Task: estimate the HSE result for AuCa$_{2}$As (#225) ((110) biaxial strain, ε = -1.5%).
Answer: theoretical smallest direct gap 0.399 eV